Computed values

| crystal | space group | case | method | result |
|---|---|---|---|---|
| AgNbO7Se2 | Cmcm | (110)-oriented surface, outermost layer O, subsurface a half layer of Ag, Se and 3 O | r²SCAN+rVV10 | displacement of surface oxygen atoms away from the middle of the slab 0.33 Å |
| La5Sb3 | P63/mcm | (0001)-oriented surface, outermost layer a half layer of La, subsurface La3Sb3 | r²SCAN+rVV10 | displacement of surface lanthanum atoms away from the middle of the slab -0.07 Å |
| ZrYAs2 | R-3m | (10-11)-oriented surface, outermost layer a half layer of Y, subsurface As | r2SCAN meta-GGA | displacement of surface yttrium atoms away from the middle of the slab -0.21 Å |
| YbCs2Cl4 | I4/mmm | (110)-oriented surface, outermost layer a half layer of Cl, subsurface Cs2YbCl2 | r²SCAN+rVV10 | displacement of surface chlorine atoms away from the middle of the slab -0.06 Å |
| Ru2Ho3Ge3 | Cmcm | (100)-oriented surface, outermost layer Ru2Ho3Ge3, subsurface Ru2Ho3Ge3 | r2SCAN meta-GGA | displacement of surface ruthenium atoms away from the middle of the slab -0.10 Å |
| NiS6F2 | C2/m | (11-1)-oriented surface, outermost layer 2 S, subsurface F | r²SCAN+rVV10 | displacement of surface sulfur atoms away from the middle of the slab 0.03 Å |
| Sc4Sb3Se | Cmmm | (201) surface, ending in Sc4Sb3Se over Sc4Sb3Se | r2SCAN meta-GGA | displacement of surface scandium atoms away from the middle of the slab -0.19 Å; displacement of surface selenium atoms away from the middle of the slab -0.06 Å |
| RbVO2(SeO4)·3H2O | P21 | (100)-oriented surface, outermost layer H, subsurface O and O | r2SCAN meta-GGA | displacement of surface hydrogen atoms away from the middle of the slab -0.85 Å |
| Chevrel-phase Mo6SnSe8 | - | (10-11)-oriented surface, outermost layer a half layer of Sn, subsurface Se | r2SCAN meta-GGA | displacement of surface tin atoms away from the middle of the slab -0.50 Å |
| delafossite CuYO2 | R-3m | (01-12)-oriented surface, outermost layer O, subsurface YCu | r2SCAN meta-GGA | displacement of surface oxygen atoms away from the middle of the slab -0.14 Å |
| Fe2ErGe2 | I4/mmm | (101)-oriented surface, outermost layer a half layer of Er, subsurface Fe | r2SCAN meta-GGA | displacement of surface erbium atoms away from the middle of the slab -0.37 Å |
| bcc Cr | - | (110)-oriented surface, outermost layer Cr, subsurface Cr | r2SCAN meta-GGA | displacement of surface chromium atoms away from the middle of the slab -0.01 Å |
| Fe2Rb4S5 | P-1 | (110)-oriented surface, outermost layer Rb, subsurface 2 Rb | r²SCAN+rVV10 | displacement of surface rubidium atoms away from the middle of the slab -0.05 Å |
| MgAlO5P | P21/c | (010)-oriented surface, outermost layer O, subsurface O and AlO | r2SCAN meta-GGA | displacement of surface oxygen atoms away from the middle of the slab 0.05 Å |
| TiIr | Pm-3m | (111) surface, ending in half a plane of Ti over Ir | r2SCAN meta-GGA | displacement of surface titanium atoms away from the middle of the slab -0.21 Å |
| TiCu3O4 | P2/m | (11-1)-oriented surface, outermost layer O, subsurface O and Cu3Ti | r²SCAN+U | displacement of surface oxygen atoms away from the middle of the slab -0.16 Å |
| orthorhombic SnTi3 | - | (110)-oriented surface, outermost layer TiSn, subsurface Ti | r2SCAN meta-GGA | displacement of surface tin atoms away from the middle of the slab 0.05 Å; displacement of surface titanium atoms away from the middle of the slab -0.38 Å |
| α-ZnP2 | - | (101)-oriented surface, outermost layer Zn (out of ZnP), subsurface P (out of ZnP) and P | r2SCAN meta-GGA | displacement of surface zinc atoms away from the middle of the slab -1.28 Å |
| Hf2N | Pnnm | (110) surface, ending in Hf over Hf and 2 N | r2SCAN meta-GGA | displacement of surface hafnium atoms away from the middle of the slab -0.16 Å |
| Sc3AsSe2 | Immm | (010)-oriented surface, outermost layer Sc3AsSe2, subsurface Sc3AsSe2 | r2SCAN meta-GGA | displacement of surface scandium atoms away from the middle of the slab -0.17 Å; displacement of surface arsenic atoms away from the middle of the slab 0.14 Å; displacement of surface selenium atoms away from the middle of the slab 0.19 Å |
| LiSiB6 | Cmce | (010)-oriented surface, outermost layer Li, subsurface Si | r2SCAN meta-GGA | displacement of surface lithium atoms away from the middle of the slab 0.03 Å |
| ordered Zr0.5Ti0.5N | R-3m | (10-14)-oriented surface, outermost layer ZrTiN2, subsurface ZrTiN2 | r2SCAN meta-GGA | displacement of surface nitrogen atoms away from the middle of the slab 0.04 Å; displacement of surface zirconium atoms away from the middle of the slab -0.06 Å; displacement of surface titanium atoms away from the middle of the slab -0.17 Å |
| Sn2PtLa6 | P-62m | (10-10)-oriented surface, outermost layer La, subsurface Sn and La | r2SCAN meta-GGA | displacement of surface lanthanum atoms away from the middle of the slab -0.04 Å |
| BaC4O4 | I4/mcm | (112) surface, ending in O over CO2 | r2SCAN meta-GGA | displacement of surface oxygen atoms away from the middle of the slab 0.01 Å |
| RuAuTe4 | P2/m | (100)-oriented surface, outermost layer Te, subsurface Te and AuRu | r²SCAN+rVV10 | displacement of surface tellurium atoms away from the middle of the slab 0.14 Å |
| Gd2SiO5 | P21/c | (10-1)-oriented surface, outermost layer O, subsurface 2 O | r2SCAN meta-GGA | displacement of surface oxygen atoms away from the middle of the slab -0.04 Å |
| B1 CdSe | - | (311)-oriented surface, outermost layer a half layer of Se, subsurface Cd | r2SCAN meta-GGA | displacement of surface selenium atoms away from the middle of the slab 0.18 Å |
| CsCl-type AuHo | - | (100)-oriented surface, outermost layer a half layer of Au, subsurface Ho | r2SCAN meta-GGA | displacement of surface gold atoms away from the middle of the slab -0.28 Å |
| CrIn3F6 | R-3 | (12-32)-oriented surface, outermost layer In, subsurface F (out of InF2), F, InF (out of InF2), 2 F and F | r²SCAN+U | displacement of surface indium atoms away from the middle of the slab -0.24 Å |
| Nb2Ta7 | P-3m1 | (10-10)-oriented surface, outermost layer Ta2Nb, subsurface 3 Ta | r2SCAN meta-GGA | displacement of surface niobium atoms away from the middle of the slab -0.18 Å |
| ordered Cd0.75Zn0.25Te | P-43m | (100)-oriented surface, outermost layer a half layer of Cd, subsurface 2 Te | r²SCAN+rVV10 | displacement of surface cadmium atoms away from the middle of the slab -1.48 Å |
| LaI3 | Cmcm | (001) surface, ending in I over LaI | r²SCAN+rVV10 | displacement of surface iodine atoms away from the middle of the slab 0.10 Å |